Calculated properties

| formula | system | method | remark | width of a shear stacking boundary according to the Frenkel-Kontorova model [nm] |
|---|---|---|---|---|
| a bilayer of H-WSTe (S-W-Te from the bottom) on H-WSTe (Te-W-S from the bottom) sliding from AbA BcB to AbA CaC stacking | sites lettered from the bottom, anions in capitals | DFT-LDA | the same calculation in r2SCAN+rVV10 missed its lab check | 3.72 |